Ba2PdCu (Amm2) by GGA-PBEsol -> electronic DOS in a window of about ±0.2 eV centered on the Fermi energy 0.677 states/eV per atom, mean magnitude of the group velocity on the Fermi surface 4.067 10⁵ m/s, Voigt–Reuss–Hill shear modulus 13.37 GPa, VRH Young's modulus 34.43 GPa, Drude plasma energy ħω_p averaged over directions 3.608 eV, direction-averaged ρλ 18.74 10⁻¹⁶ Ω m²
NiFe2ZnN (P4/mmm) by SCAN -> electronic DOS in a window of about ±0.2 eV centered on the Fermi energy 0.475 states/eV per atom, near-E_F spin polarization -61.34 %, max. atomic spin moment m_s 2.574 μ_B
Ti4RuPd (P4/mmm) by LDA -> electronic DOS in a window of about ±0.2 eV centered on the Fermi energy 0.650 states/eV per atom
In2GeBi2 (C2/m), on the lattice of In2SnBi2 by LDA (remark: doubtful) -> electronic DOS in a window of about ±0.2 eV centered on the Fermi energy 0.382 states/eV per atom
HfIrCu (Cmcm), (010)-plane biaxial strain: +1.6%, cell clamped out of plane by GGA-PBEsol -> electronic DOS in a window of about ±0.2 eV centered on the Fermi energy 0.594 states/eV per atom, strain energy 11.09 meV/atom, average in-plane stress (σ_xx + σ_yy)/2 (tensile > 0) 6.748 GPa
Sc3PdN (I4/mcm) by LDA -> electronic DOS in a window of about ±0.2 eV centered on the Fermi energy 1.101 states/eV per atom
YAg (P6_3/mmc) by LDA -> electronic DOS in a window of about ±0.2 eV centered on the Fermi energy 0.923 states/eV per atom
In4AsP3 (Pm-3m) by r2SCAN+D3(BJ) -> electronic DOS in a window of about ±0.2 eV centered on the Fermi energy 0.572 states/eV per atom
ZrHfN2 (P-6m2) by GGA-PBEsol -> electronic DOS in a window of about ±0.2 eV centered on the Fermi energy 0.260 states/eV per atom, Voigt–Reuss–Hill shear modulus 165.0 GPa, VRH Young's modulus 412.6 GPa, elastic stiffness c11 529.5 GPa, elastic stiffness c12 153.3 GPa, elastic stiffness c13 136.7 GPa
GaBiSe4 (Cmmm) by LDA -> electronic DOS in a window of about ±0.2 eV centered on the Fermi energy 0.821 states/eV per atom
Ba4ZnCd (Cmmm), biaxial ε_∥ = -4.5%, (001) plane by r2SCAN+SOC -> electronic DOS in a window of about ±0.2 eV centered on the Fermi energy 1.003 states/eV per atom, strain energy 19.33 meV/atom, average in-plane stress (σ_xx + σ_yy)/2 (tensile > 0) -1.626 GPa
RhAl2In (I-4m2) by vdW-DF2 -> electronic DOS in a window of about ±0.2 eV centered on the Fermi energy 0.692 states/eV per atom, mean magnitude of the group velocity on the Fermi surface 4.455 10⁵ m/s
β-tin (I4_1/amd), uniaxial strain ε = -1% along [001] by r²SCAN -> electronic DOS in a window of about ±0.2 eV centered on the Fermi energy 0.443 states/eV per atom, mean magnitude of the group velocity on the Fermi surface 13.34 10⁵ m/s, strain energy 0.608 meV/atom, uniaxial stress σ (positive in tension) -0.673 GPa
RhCu2In (I-4m2), keeping the RhZn2In lattice by vdW-DF2 -> electronic DOS in a window of about ±0.2 eV centered on the Fermi energy 0.582 states/eV per atom, mean magnitude of the group velocity on the Fermi surface 5.008 10⁵ m/s
HfAlSi (P-62m) by r²SCAN -> electronic DOS in a window of about ±0.2 eV centered on the Fermi energy 0.577 states/eV per atom
Ru4Al3Si (Pmmm) by r²SCAN -> electronic DOS in a window of about ±0.2 eV centered on the Fermi energy 0.640 states/eV per atom
TiVC (P2_1/m) by r2SCAN+SOC -> electronic DOS in a window of about ±0.2 eV centered on the Fermi energy 0.730 states/eV per atom
LaCuSb (I4_1md) by GGA-PBEsol -> electronic DOS in a window of about ±0.2 eV centered on the Fermi energy 0.705 states/eV per atom, Voigt–Reuss–Hill shear modulus 48.93 GPa, VRH Young's modulus 122.7 GPa, elastic stiffness c11 132.3 GPa, elastic stiffness c12 52.37 GPa, elastic stiffness c13 53.77 GPa
Ta3W2Cu (P4/mmm) by vdW-DF-C09 -> electronic DOS in a window of about ±0.2 eV centered on the Fermi energy 0.915 states/eV per atom
Pt3Pd (I4/mmm), -1.5% biaxial strain in the (001) plane by HSE -> electronic DOS in a window of about ±0.2 eV centered on the Fermi energy 1.236 states/eV per atom, mean magnitude of the group velocity on the Fermi surface 4.118 10⁵ m/s, strain energy 2.173 meV/atom, average in-plane stress (σ_xx + σ_yy)/2 (tensile > 0) -2.857 GPa
CaRhCoP2 (I-4m2), +4.5% shear, axes [110] and [001] by HSE (remark: doubtful: the cells may differ in a second way, such as a distortion that only some of them made, so their differences needn't come from the stated change) -> electronic DOS in a window of about ±0.2 eV centered on the Fermi energy 0.323 states/eV per atom, near-E_F spin polarization -2.95 %, max. atomic spin moment m_s 1.677 μ_B, strain energy 4.156 meV/atom, τ_shear 3.369 GPa
IrLiIn2 (Fm-3m), keeping the IrRhIn2 lattice by WC -> electronic DOS in a window of about ±0.2 eV centered on the Fermi energy 0.361 states/eV per atom, mean magnitude of the group velocity on the Fermi surface 9.010 10⁵ m/s
TaNi2B2 (I4/mmm), keeping the HfNi2B2 lattice by rVV10 -> electronic DOS in a window of about ±0.2 eV centered on the Fermi energy 0.648 states/eV per atom
IrPt (P4/mmm) by optB86b-vdW -> electronic DOS in a window of about ±0.2 eV centered on the Fermi energy 1.471 states/eV per atom, Drude plasma energy ħω_p averaged over directions 8.489 eV, in-plane Drude plasma frequency 8.288 eV, Drude ħω_p (c-axis component) 8.878 eV, direction-averaged ρλ 3.969 10⁻¹⁶ Ω m², ρ_0λ within the basal plane 4.198 10⁻¹⁶ Ω m²
TiCr2 (Fd-3m), +2.25% shear strain between [001] and [110] by GGA-PBEsol -> electronic DOS in a window of about ±0.2 eV centered on the Fermi energy 0.541 states/eV per atom, strain energy 1.636 meV/atom, τ_shear 1.843 GPa
TiNbVBi (I4/mmm), biaxial ε_∥ = -1%, (100) plane by MGGAC -> electronic DOS in a window of about ±0.2 eV centered on the Fermi energy 0.706 states/eV per atom
La2Ag3Zn (Cm) by AM05 -> electronic DOS in a window of about ±0.2 eV centered on the Fermi energy 0.813 states/eV per atom
RuSi2 (I4/mcm), keeping the CoSi2 lattice by LDA -> electronic DOS in a window of about ±0.2 eV centered on the Fermi energy 0.585 states/eV per atom
Ni2In3 (P-3m1), biaxial ε_∥ = +2%, (11-20) plane by r²SCAN -> electronic DOS in a window of about ±0.2 eV centered on the Fermi energy 0.313 states/eV per atom, average in-plane stress (σ_xx + σ_yy)/2 (tensile > 0) 3.529 GPa
Hf2WCu (P4/mmm), keeping the Ti2WCu lattice by AM05 -> electronic DOS in a window of about ±0.2 eV centered on the Fermi energy 0.774 states/eV per atom, mean magnitude of the group velocity on the Fermi surface 4.537 10⁵ m/s
B5N3As2 (Imm2), keeping the B5N3P2 lattice by rSCAN -> electronic DOS in a window of about ±0.2 eV centered on the Fermi energy 0.032 states/eV per atom
SnCGe2 (P-4m2) by r²SCAN (remark: doubtful) -> electronic DOS in a window of about ±0.2 eV centered on the Fermi energy 0.360 states/eV per atom